α-cristobalite SiO2(101) surface with 4.9 single silanol groups per nm², S atom (in C2H5S; bonded to C, and to Si of the surface; accepting an H bond from O) of the adsorbed product of the step OH* + EtSH → SEt* + H2O, coverage 0.61 per nm² | PBEsol ΔSCF on r2SCAN+rVV10 geometries (remark: not checked against measurements; the product may have lower forms) | binding-energy shift ΔE_b of the S 2p3/2 photoelectron peak from that of S bound to H and C in gas-phase EtSH: -0.66 eV
hydroxyl-covered monoclinic HfO2(-111) with OH densities of 2.3 nm⁻² (terminal) and 2.3 nm⁻² (bridging), S atom (in ClOS; bonded to O and Cl, and to O of the surface) of reacted SOCl2 (split into ClOS (on Hf and O) and Cl (on Hf)), coverage 0.76 per nm² | PBEsol ΔSCF on r2SCAN+rVV10 geometries (remark: not checked against measurements; other products may be lower; less sure, as electrons probably drifted into a level that the hole pulls down) | S 2p3/2 core-level shift relative to S bonded to O and 2 Cl in gas-phase SOCl2: -1.89 eV
Ru(0001) with a quarter monolayer of atomic oxygen adsorbed at hcp hollows in a (2×2) arrangement, S atom (bonded to H and C, and to Ru of the surface; donating an H bond to O) of intact adsorbed MeSH, coverage 0.99 per nm² | RPBE ΔSCF on r2SCAN+rVV10 geometries (remark: not checked against measurements) | core-level S 2p3/2 binding-energy shift (relative to S bonded to H and C in gaseous MeSH, after adding the adsorbate-free surface's work function): -0.98 eV